Within r2SCAN+rVV10, LaBi₇S₁₂ [P2₁/m, #11] is found to have a mass density of 6.63 g/cm^3, a signed distance to the hull of all other phases (positive above) of 11 meV atom⁻¹ and a cohesive energy (E_coh) of 3.65 eV atom⁻¹.
NiRu₃Pt₃ [Pnma, #62] was studied in r²SCAN, where its mass density equals 16.04 g/cm^3, its signed distance to the hull of all other phases (positive above) equals 56 meV atom⁻¹, its cohesive energy (E_coh) equals 5.81 eV atom⁻¹ and its DOS(E_F) equals 0.84 per eV per atom.